Computed values

crystal	space group	theory	CdS–CdSe mixing energy (F$\bar{4}$3m endmembers as reference) [meV per atom]
Cd$_2$SeS	P$\bar{4}$m2, tetragonal	revM06	4.867